Calculated properties

1. Na2H2OSe (space group Pm, No. 6), under an applied pressure of 4 GPa: PBE hole effective mass (harmonic mean over directions) 0.783 m_e
2. NaInGeS4 (space group P63), at 4 GPa: PBE (remark: doubtful) hole effective mass (harmonic mean over directions) 1.494 m_e
3. In2GaAl3N6 (space group P3m1, No. 156), under an applied pressure of 5 GPa: PBE hole effective mass (harmonic mean over directions) 0.686 m_e
4. CaAs2O6 (space group P-31m, No. 162): WC (remark: doubtful) hole effective mass (harmonic mean over directions) 3.393 m_e
5. HfWO5 (space group Pmn21, No. 31): r2SCAN (remark: doubtful) hole effective mass (harmonic mean over directions) 1.912 m_e
6. BaSr2Hf3O9 (space group P-3m1, No. 164): PBE hole effective mass (harmonic mean over directions) 1.244 m_e
7. HfZr2O6 (space group P-3m1, No. 164): GLLB-SC hole effective mass (harmonic mean over directions) 0.837 m_e
8. ordered AlAs0.75Sb0.25 (space group R3m, No. 160), (10-10) plane strained biaxially by +2.4%: PBEsol hole effective mass (harmonic mean over directions) 0.217 m_e, strain energy 11.13 meV per atom, half-trace of the in-plane stress tensor (compression negative) 2.993 GPa
9. GeSc2Te4 (space group I-4m2, No. 119): r2SCAN (remark: doubtful) hole effective mass (harmonic mean over directions) 0.424 m_e
10. LaSc2FeO6 (space group R3, No. 146): PBE hole effective mass (harmonic mean over directions) 3.486 m_e, largest local spin magnetic moment μ_spin 4.153 μB
11. HfZr2TiO8 (space group I-42m, No. 121), uniaxial strain ∥ [001]: +1.6%, transverse dimensions constant: PBE hole effective mass (harmonic mean over directions) 1.737 m_e, strain energy 2.240 meV per atom, uniaxial tensile stress (negative in compression) 4.119 GPa
12. Al3P2As (space group P3m1, No. 156): PW91 hole effective mass (harmonic mean over directions) 0.319 m_e